Calculated properties

AlCl2I* → AlClI* + Cl* on the Al-terminated D0₂₃ ZrAl3(110) surface
functional: harmonic transition-state theory on r²SCAN+rVV10//rev-vdW-DF2
remark: the same calculation in rev-vdW-DF2 missed its lab check on barriers
200 °C forward rate constant, log10(k/s⁻¹): 11.3
300 °C forward rate constant, log10(k/s⁻¹): 11.6
400 °C forward rate constant, log10(k/s⁻¹): 11.7
log10 of the backward rate constant in site⁻¹ s⁻¹ at 300 °C and unit coverages: 10.9
base-10 logarithm of the reactive sticking coefficient at 300 °C: 0.0

amorphous indium gallium zinc oxide with an atomic ratio of In:Ga:Zn = 3:2:1, O atom (bonded to 3 In and 1 Ga; 3.64 Å from the defect) at an O vacancy (charge +2; the missing O was bonded to 3 In and 1 Ga; nearest metals In at 2.3 Å, In at 2.4 Å, Ga at 2.4 Å, In at 2.5 Å and Ga at 3.7 Å)
functional: LAK on r²SCAN geometries
remark: such values missed their lab check; a learned potential made the glass
¹⁷O quadrupolar coupling constant C_Q: 4.11 MHz

IrAl$_3$ [P6$_3$/mmc], Na3As-type structure, in shear on (01-10) along [2-1-10], other stresses relaxed
functional: r²SCAN
τ$_{true}$ at shear strain γ = 21%: 11.2 GPa
τ$_{true}$ at shear strain γ = 21.9%: 11.5 GPa

the gas-phase protolysis Al(CH3)2Cl + (CH3)3CNH2 → Al((CH3)3CNH)(CH3)Cl + CH4
functional: ωB97M-V//ωB97X-D3(BJ)
enthalpy of reaction at 298 K: -93.5 kJ mol⁻¹
ΔG$_{rxn}$ (100 °C, 1 bar): -76.4 kJ mol⁻¹
ΔG$_{rxn}$ (200 °C, 1 bar): -71.4 kJ mol⁻¹
ΔG$_{rxn}$ (300 °C, 1 bar): -66.3 kJ mol⁻¹
ΔG$_{rxn}$ (400 °C, 1 bar): -61.1 kJ mol⁻¹

RuSi [Pm$\bar{3}$m], iridium diffusion via vacancies, on Ru's site, paired with a vacancy of Ru
functional: RPBE on r²SCAN geometries
remark: not checked against measurements; an upper bound; activation energies built on it missed their lab check
migration barrier in all three dimensions: 3.71 eV
maximum saddle-point energy of the dopant-moving jumps, with the lowest dopant–vacancy pair as zero: 3.50 eV

AlN(0001), with three F for every four top Al atoms, surface Al atom (bonded to 3 N, and to C of the adsorbate; 1.8 Å below the adsorbate-free surface's top heavy atom) beside reacted InMe3 (split into C2H6In (on Al and F) and CH3 (on Al)), coverage 1.00 per nm²
functional: HSE06 ΔSCF on r²SCAN+rVV10 geometries
remark: its lab check passed, but had no case like this; the slab has an unscreened polarization field; the slab's own field lowers the top's lines by roughly 0.55 eV against the substrate's; its calibration, in a metal, may not carry over; other products may be lower
Al 2p3/2 binding energy (referenced to the vacuum level of the adsorbate-free surface, calibrated to one measured line): 80.46 eV

zinc in place of an tungsten atom in amorphous Ni$_{55}$W$_{45}$, mean over sites
functional: RPBE on r²SCAN geometries
remark: not checked against measurements; a learned potential made the glass; only 1 site gave a value; sites were chosen for an easy hop of the host's atom
defect-pair binding energy with a neighbouring V_W (positive: attractive, negative: repulsive): 0.05 eV
activation barrier for a jump into an adjacent vacant W site: 0.07 eV

adsorbate-free W(110), C atom (in C4O4W; bonded to O and W, and to 3 W of the surface; one of 2 alike) of the adsorbed product of the step W(CO)5* → W(CO)4* + CO* (earlier: W(CO)6 dissociates at its bond to CO), coverage 0.88 per nm²
functional: r²SCAN+rVV10
remark: the product may have lower forms
bonded C–O distance: 1.39 Å
bonded C–W distance: 2.11 Å
d$_{min}$(C_ads–W_surf): 2.12 Å
distance from C to the farthest surface W atom bonded to it: 2.28 Å
height h above the top non-H atom of the adsorbate-free slab: 1.4 Å

α-quartz GeO$_2$ [P3$_1$21], Al$_{\mathrm{Ge}}$–N$_{\mathrm{O}}$ center, in its lowest form at each charge
functional: HSE
remark: the supercell may bias an open shell's anisotropy; depends on the cell's size; its two charges lie on unlike sites or axes; not checked against measurements
defect level E(+1/0) − E$_v$, hydrostatic strain with ΔV/V₀ = -1.5%: 2.214 eV
defect level E(+1/0) − E$_v$, hydrostatic strain with ΔV/V₀ = +1.5%: 2.105 eV
(+1/0) charge transition level above the VBM at -2% biaxial strain in the (001) plane: 2.141 eV
(+1/0) charge transition level above the VBM at +2% biaxial strain in the (001) plane: 2.145 eV
ε(+1/0) − E$_{VBM}$ for the lowest-energy orientation under [100] uniaxial stress at -1% strain: 2.187 eV
ε(+1/0) − E$_{VBM}$ for the lowest-energy orientation under [100] uniaxial stress at +1% strain: 2.181 eV

gaseous AlH(AsH3), name: (arsine)hydridoaluminium
functional: binary-encounter-Bethe (BEB) theory on G0W0 levels//ωB97X-D3(BJ)
remark: this method missed its lab check
total electron-impact ionization cross section at the peak: 10.7 Å²

dissociation of adsorbed Rh(CH$_2$CHCH$_2$)(CO)$_2$ to adsorbed Rh(CH$_2$CHCH$_2$)(CO) and CO on the Rh(211) surface with CH$_2$CHCH$_2$ preadsorbed at a coverage of 1.9 nm⁻², 1.07 nm² cell
functional: harmonic transition-state theory on RPBE//rev-vdW-DF2
remark: the layer rearranges into a higher form than its reference, and a lower one may exist; may be too fast, as any rise to the separated fragments isn't counted
200 °C forward rate constant, log10(k/s⁻¹): 11.0
300 °C forward rate constant, log10(k/s⁻¹): 11.4
400 °C forward rate constant, log10(k/s⁻¹): 11.7
decadic logarithm of the reactive sticking coefficient at 300 °C in the absence of blocking by the layer: -0.1

OH-terminated α-cristobalite SiO$_2$(101) bearing 4.9 single Si–OH groups per square nanometer, C atom (in C6H17N3Zr; bonded to 2 H and N) of the adsorbed product of the step O-Zr(NMe2)3* + H → O-Zr(NMe2)2(NMeCH2)* + H2 (earlier: Zr(NMe2)4 binds at O-H and loses NMe2 as HNMe2), coverage 0.61 per nm²
functional: HSE06 ΔSCF on r²SCAN+rVV10 geometries
remark: its lab check passed, but had no case like this; the product may have lower forms; about the mean of a spin-split line
C 1s binding energy (referenced to the vacuum level of the adsorbate-free surface, calibrated to one measured line): 289.55 eV

clean (11$\bar{2}$0) AlN, neutral Mg atom on Al's site, 1.07 nm² cell
functional: RPBE//r²SCAN+rVV10
remark: r2SCAN+rVV10 missed its lab check; a state is metallic, and so sensitive to the k-mesh
segregation energy from the fifth to the third atomic layer, negative if favorable: -0.15 eV

β-Ga2O3 [C2/m], Fe on Ga's site next to S on O's site, charge +2, spin 5/2, on the O site with 3 Ga at a mean 1.91 Å and the Ga site with 6 O at a mean 2.00 Å, about C1 symmetry, nucleus: S with 1 O at 1.67 Å, 2 Ga at 2.25 to 2.37 Å and 1 Fe at 2.63 Å, part of the defect, 2.63 Å from the atom with the most spin
functional: r²SCAN on HSE06 geometries
remark: the isotropic part lacks core polarization
isotropic component of the sulfur-33 hyperfine interaction: 15.2 MHz
anisotropic ³³S hyperfine parameter b (A∥ = a + 2b): 1.77 MHz

bare 2×2-reconstructed Si(111) containing adatoms and rest atoms, following iodine adsorption to 2.6 × 10¹⁴ cm⁻², removal of one surface atom as SiI2(g), 1.53 nm² cell
functional: r²SCAN+rVV10
remark: not checked against measurements; a rebuilt layer, which a real surface needn't reach; an upper bound
removal energy at the easiest site found, with any ligands taken from the surface: 4.63 eV

InAl3P4 [P-43m], B on Al's site, an ordered alloy
functional: HSE
nearest-neighbor B-P distance (charge state 0): 2.08 Å
displacement of B from the lattice site in charge state 0: 0.01 Å

HF$_2$⁻-induced Si-H bond rupture in the SiH$_2$(CH$_3$)-H cluster of hydrogen-rich SiC or SiCO in water, 3 further explicit waters, etchant at 1 mol/L, an alternative to the lowest path found, direct path with no adduct
functional: ωB97M-V/SMD//B3LYP-D4
remark: this method missed its lab check
free energy of activation ΔG$_{act}$ (25 °C, max. rise from reactants or any prior minimum): 84.4 kJ mol⁻¹

amorphous In-Ga-Zn oxide (In:Ga:Zn = 5:1:6), O atom (bonded to 2 In and 1 Zn; 3.35 Å from the defect) at an O vacancy holding one H (charge -1; as H on metal; the missing O was bonded to 1 In, 1 Ga and 2 Zn; nearest metals Ga at 1.5 Å, Zn at 1.9 Å, In at 2.0 Å, Zn at 2.7 Å and Zn at 2.8 Å)
functional: r²SCAN
remark: not checked against measurements; a learned potential made the glass; it may ionize in a larger cell; metals trap two of the electrons, and in HSE06 such forms are almost never as stable as charge +1; without the cell's charged background, about 0.2 eV higher per unit of positive charge; with the core hole its sign may differ
initial-state O 1s binding energy relative to the average for oxygen in the defect-free film: -0.37 eV
defect-induced initial-state shift in the O 1s binding energy of the same atom: -0.04 eV

amorphous oxide of In and Ga in the atomic ratio 1:1, Ga atom (with a share of the trapped electrons; neighbours O at 1.91, 1.92 and 1.94 Å; nearest metal In at 2.69 Å; 1.72 Å from the defect) at an O vacancy holding one H (charge -1; as H on metal; the missing O was bonded to 3 In and 1 Ga; nearest metals In at 1.6 Å, Ga at 1.7 Å, In at 2.4 Å, In at 2.4 Å and Ga at 3.6 Å)
functional: LAK on r²SCAN geometries
remark: such values missed their lab check; a learned potential made the glass; metals trap two of the electrons, and in HSE06 such forms are almost never as stable as charge +1
nuclear quadrupole coupling constant C_Q of ⁷¹Ga: -16.9 MHz
EFG asymmetry parameter η: 0.74

bare Ag(111) substrate, ordered monolayer of the sulfonic acid C4H10O3S (R-SO3H → RSO3* + ½ H2, R = butyl)
functional: r²SCAN+rVV10 on rev-vdW-DF2 geometries
remark: not checked against measurements; a small difference, which magnifies errors
grafting energy per additional molecule between grafting densities of 3.47 and 3.97 nm⁻² (negative = favourable): -1.5 eV
grafting energy per additional molecule between grafting densities of 3.97 and 4.63 nm⁻² (negative = favourable): -1.4 eV

SH- and H-passivated Ge(100)-2×1 (one of each per dimer, SH lining one side of the row and H the other), C atom (in C6H18HfN3; bonded to 3 H and N; one of 6 alike) of the adsorbed product of the step S-H* + Hf(NMe2)4 → S-Hf(NMe2)3* + HNMe2, coverage 0.78 per nm²
functional: r²SCAN ΔSCF on r²SCAN+rVV10 geometries
remark: not checked against measurements; the product may have lower forms
carbon 1s core-electron binding-energy shift relative to C bonded to 3 H and N in gaseous Hf(NMe2)4, averaged over 8 such atoms: -0.07 eV
ΔBE_initial(C 1s) vs. C bonded to 3 H and N in gas-phase Hf(NMe2)4, 8-atom mean: 0.82 eV
C 1s core-level shift, final-state (screening) term, referenced to the average over 8 C bound to 3 H and N in gaseous TDMAH: -0.89 eV

an uncharged 180° domain wall in a CuInP2S6-type monolayer of CuBiP2S6, started between two rows of mobile ions, two walls per 2 cells
functional: r²SCAN+rVV10
remark: not checked against measurements; the wall may be at a saddle, and functionals differ widely
domain-wall energy per unit length (negative when stripes are favoured): 0.51 meV/Å
maximum polar displacement between domain walls normalized to the single-domain value: 0.98

zinc-blende BN, point defect Au$_{\mathrm{i}}$, in the lowest form on its migration path
functional: r²SCAN
remark: not checked against measurements
defect relaxation volume in charge state +1 at E$_F$ = E$_{VBM}$: 24.7 Å3
relaxation volume of the defect with charge +1, electron chemical potential at the CBM: 25.2 Å3

amorphous indium gallium zinc oxide with an atomic ratio of In:Ga:Zn = 3:1:1, In atom (neighbours O at 2.04, 2.16, 2.39 and 2.51 Å; H at 1.73 Å; nearest metal In at 3.19 Å; 1.73 Å from the defect) at an O vacancy holding one H (charge -1; as H on metal; the missing O was bonded to 2 In and 1 Ga; nearest metals In at 2.0 Å, Ga at 2.2 Å, In at 2.3 Å, In at 3.4 Å and Ga at 3.6 Å)
functional: r²SCAN
remark: not checked against measurements; a learned potential made the glass; metals trap two of the electrons, and in HSE06 such forms are almost never as stable as charge +1; without the cell's charged background, about 0.2 eV higher per unit of positive charge; with the core hole its sign may differ
initial-state In 1s binding energy relative to the average for indium in the defect-free film: 0.38 eV
defect-induced initial-state shift in the In 1s binding energy of the same atom: 0.06 eV

gas-phase dissociation SeH(NEt2)⁻ (in loosely held pieces) → SeH⁻ + NEt2
functional: ωB97M-V//ωB97X-D3(BJ)
remark: not checked against measurements
dissociation energy D_0: 0.40 eV

F on O's site in amorphous In-Ga-Zn oxide (In:Ga:Zn = 2:1:3), mean over sites
functional: HISS + transition-state theory with r²SCAN prefactors
remark: a learned potential made the glass; not checked against measurements; a lower hop is often missed; one hop doesn't show how mobile it is
log10 of the lowest-barrier F jump rate, s⁻¹, charge state +1, T = 100 °C: -13.9
log10 of the lowest-barrier F jump rate, s⁻¹, charge state +1, T = 250 °C: -6.3
log10 of the lowest-barrier F jump rate, s⁻¹, charge state +1, T = 400 °C: -2.1

F⁻-induced cleavage of the Si-C bond of SiF$_3$-CF$_3$ in water (cluster model of an as-deposited or plasma-treated low-k film), 3 further explicit waters, etchant at 1 mol/L, associative path
functional: ωB97M-V/SMD//B3LYP-D4
remark: this method missed its lab check; the change with temperature is unreliable
free energy of activation ΔG$_{act}$ (80 °C, max. rise from reactants or any prior minimum): 117.0 kJ mol⁻¹
log10 of the pseudo-first-order Eyring rate constant per bond in s⁻¹ at 80 °C and 1 mol/L etchant: -4.4

the reaction Hf(CH3O)(MeCp)2* → Hf(CH3O)(MeCp)* + (MeCp)* on Si-terminated HfSi(210) (axes b < c < a)
functional: rev-vdW-DF2
remark: DFT didn't follow the whole path
Hf-C bond length in the transition state (breaking bond): 2.81 Å
absolute value of the transition-state imaginary frequency, frozen slab: 70 1/cm
net Bader charge of the adsorbate at the transition state: -0.14 e
zero-point vibrational energy correction to the forward reaction barrier: -0.08 eV

surface step Ru(acac)3* → Ru(acac)2* + acac* on a slab of Ru(10$\bar{1}$5) carrying 5.9 preadsorbed NH per nm², 1.69 nm² cell, acac: acetylacetonate
functional: harmonic transition-state theory on RPBE//rev-vdW-DF2
remark: the layer rearranges into a higher form than its reference, and a lower one may exist; the search may have missed a lower arrangement of the layer; may be too fast, as any rise to the separated fragments isn't counted
decadic logarithm of the reactive sticking coefficient at 300 °C in the absence of blocking by the layer: -33.0

near-interface O interstitial in the o-Hf$_{0.5}$Zr$_{0.5}$O$_2$(100)/a-SiO$_2$ stack, 0.2 Å into the orthorhombic Hf0.5Zr0.5O2 from interface 1, bonded to 1 Hf + 2 Zr at charge +1, bonded to 1 Hf + 2 Zr at charge -2
functional: HSE
remark: one site in one model; shallow levels aren't counted; the defect moves or rebonds away from this site
lowest-formation-energy charge state at the VBM of orthorhombic Hf$_{0.5}$Zr$_{0.5}$O$_2$: 1 e
favored charge state at E$_F$ = E$_C$ of orthorhombic Hf$_{0.5}$Zr$_{0.5}$O$_2$: -2 e

Zn replacing In near the interface of an amorphous HfO$_2$ layer on amorphous In$_2$O$_3$, 3.1 Å into the amorphous In2O3 from interface 1
functional: HSE
remark: one site in one model; the glass itself may hold the carrier; includes a wider rearrangement of the stack; involves a charge at which the stack's own anions bond to each other; this method missed its lab check
(+2/+1) charge transition level above the a-In$_2$O$_3$ VBM: 0.58 eV
(+1/-1) charge transition level above the a-In$_2$O$_3$ VBM: 1.46 eV

InGaZnO$_4$ (space group R3m) doped with 1.4×10²¹ cm⁻³ Sc on 11.1% of the Zn sites, crystal with Ga and Zn in separate layers, periodic array of neutral dopants, at the undoped r2SCAN lattice, no spin-orbit coupling
functional: LAK on r²SCAN geometries
remark: not checked against measurements
E$_F$ − E$_C$ (rigid-band approximation, undoped host at the same electron concentration): 1.309 eV
N(E$_F$) of the undoped host with rigid bands filled to the same electron concentration: 2.1e+21 per eV per cm³